COS adsorbed on clean Si(100)-(2×2), primitive cell, buckled dimers, undissociated, 0.85 molecules/nm² | r²SCAN+rVV10 (remark: partly dissociated, with a bond stretched by over 18%) | shortest bond from adsorbate S to surface Si: 2.18 Å | shortest bond from adsorbate C to surface Si: 1.95 Å | largest change in d(S–C) from the free to the adsorbed molecule: 0.307 Å | largest change in d(C–O) from the free to the adsorbed molecule: 0.030 Å